Computed values

When the (010) surface of K2TlBr3 (Immm) (9.8 Å film) is calculated with DFT (r2SCAN), the ionisation energy is 5.80 eV.
We ran hybrid DFT (HSE06) on the (001) facet of GdP5 (P21/m, no. 11) (15.5-Å-thick slab) and found that its ionisation energy is 5.11 eV.
We ran SCAN+rVV10 on a sheet of CoSI (C2/m) (1 layer) and found that its ionisation energy is 5.38 eV.
We ran DFT (r2SCAN) on the (010) surface of Ge2Bi2Se5 (Cm) (8.6 Å film) and found that its ionisation energy is 4.76 eV.